DFT results

Compound & Space group & Method & Result \\
\hline
Sc₄Zn₃CdSn₄ & Imm2 & DFT-PBEsol & D_calc 6.695 g cm⁻³; average nearest-neighbor distance ⟨d_NN⟩ 2.785 angstrom; unit-cell edge length a 4.605 angstrom; b lattice parameter 12.89 angstrom; lattice constant c 8.048 angstrom; average distance from Zn to its 3 nearest neighbors 2.652 angstrom \\
La₂PtTe & R3̄m & DFT-r2SCAN & D_calc 7.972 g cm⁻³; average nearest-neighbor distance ⟨d_NN⟩ 3.079 angstrom; unit-cell edge length a 4.318 angstrom; lattice constant c 23.23 angstrom; Te-site bond length averaged over the 6 nearest neighbours 3.336 angstrom \\